Calculated properties

crystal, symmetry, method, E_surf [J/m²]
(101) Zr2Al5Si surface, "P-4m2, no. 115", r2SCAN meta-GGA, 1.64